Simulation summary

| formula | space group | system | functional | remark | result |
|---|---|---|---|---|---|
| TaAlLi4O6(010) slab | No. 38 | 5.2-Å-thick slab | PBE0@PBE | - | calculated band gap E_g 5.89 eV |
| TiCo | Pm-3m | (110) surface, 12.5 Å film | PBEsol | - | surface energy γ 1.99 J/m^2 |
| W3S5Te | No. 8 | nanosheet, 2-layer slab | HSE06@PBE | doubtful | ionisation energy 4.59 eV |
| AlLiPI | No. 160 | Zn substituting for Li, 25% Zn doping | LDA | - | density of states within about 0.4 eV of the Fermi energy 0.247 states/eV per atom |
| In2Sc3N5 | No. 12 | C substituting for N (site 1 of 3), 20% C doping | PBEsol | - | cell parameter a 10.62 angstrom; unit cell dimension b 3.219 angstrom; cell parameter along the c axis 7.936 angstrom; average distance from the dopant site to its 6 nearest neighbors 2.299 angstrom; relative change in volume per atom 2.228 % |
| CoNiGeSi | Pmc21 | (010) surface, 11.6 Å film | PBEsol | - | avg. NN distance r_NN 2.257 angstrom; vertical distance between the film's topmost and bottommost nuclei 10.38 angstrom; shortest nearest-neighbor distance 2.191 angstrom |
| thallium bismuth selenide (TlBiSe2) | No. 166 | neutral Bi antisite on the Tl site, 28-atom supercell | PBE | - | maximum site-projected spin moment 0.000 Bohr magnetons |
| germanium-III(001) slab | - | 7.2 Å slab, dangling bonds saturated with H | HSE06 | - | calculated smallest direct gap 2.151 eV |
| NbTa3C3 | No. 160 | Sn substituting for Ta (site 1 of 3), 8.33% Sn doping | PBE | - | density of states within about 0.4 eV of the Fermi energy 0.340 states/eV per atom |
| SnGe4Se2Te3(010) slab | No. 8 | 8.2-Å-thick slab | LDA | doubtful: it includes the strain energy of another functional's geometry | surface energy γ 0.38 J/m^2 |
| Zr4CN3 | No. 12 | - | r2SCAN | - | cell parameter a 12.34 angstrom; unit cell dimension b 3.212 angstrom; cell parameter along the c axis 5.559 angstrom; ∠(a, c) of the conventional cell 116.7 ° |
| SrZnO2 | Pnma | (001) surface, 16.9 Å film | rigid-ion Morse (force field) | - | surface energy γ 1.15 J/m^2 |